First-principles data

r2SCAN+rVV10 run on C₁₀H₁₄B₂Cl₄N₂O₄Pt in P1̄ finished: electron occupation of the 3p subshell per chlorine atom = 5.5, band center ε_3p − E_VBM of occupied Cl states = -2.51 eV